DFT results

compound  space group  system  theory  result
intermetallic Sr3Ga8  C2/m  -  vdW-DF-cx  density of states within about 0.4 eV of the Fermi level 0.379 states/eV per atom
strontium palladium copper boride SrPd3CuB  P6/mmm  Ag replacing Pd (AgPd), substitution level 1/18  PBEsol  density of states within about 0.4 eV of the Fermi level 0.309 states/eV per atom
strontium nickel germanide SrNiGe2  P2/m  neutral native Ni interstitial (Ni_i), 32 atoms/cell  vdW-DF3-opt2  density of states within about 0.4 eV of the Fermi level 0.458 states/eV per atom
calcium cobalt manganese germanide CaCoMnGe2  I-4m2  Si replacing Ge (SiGe), substitution level 1/10  PBEsol  density of states within about 0.4 eV of the Fermi level 0.611 states/eV per atom; spin polarisation near the Fermi level -24.41 %; net spin moment of the cell 11.83 μB; largest spin moment on one atom 2.415 μB